DFT results

Crystal & Space group & System & Theory & Lowest optical phonon frequency at Γ (imaginary shown as negative) [cm-1] \\
\hline
ordered Rb₀.₅Cs₀.₂₅K₀.₂₅AgS & C2/m & +1% biaxial strain in the (100) plane & HSE06 & 44.05 \\